Simulation summary

HSE06 ΔSCF on r2SCAN+rVV10 geometries gives a surface Hf atom (bonded to 6 O, and to N of the adsorbate; 1.5 Å below the adsorbate-free surface's top heavy atom) beside intact adsorbed SiMe2(NMe2)2 on hydroxylated monoclinic HfO2(-111), with 2.3 terminal OH and 2.3 bridging OH per nm² (coverage 0.76 per nm²) (remark: its lab check passed, but had no case like this; less sure for a transition metal in a compound) a core-level Hf 4f7/2 binding-energy shift (relative to the substrate's own line) of 0.27 eV.